DFT results

[HSE12] ordered Al0.75Ga0.25P0.5Sb0.5 (Pm) (remark: doubtful: it includes the strain energy of another functional's geometry): energy of mixing from Ga2PSb and Al2PSb in the Pmn21 structure = 15.25 meV/atom
[HSE12] ordered Al0.25Ga0.75P0.5Sb0.5 (Pm) (remark: doubtful: it includes the strain energy of another functional's geometry): energy of mixing from Ga2PSb and Al2PSb in the Pmn21 structure = -13.18 meV/atom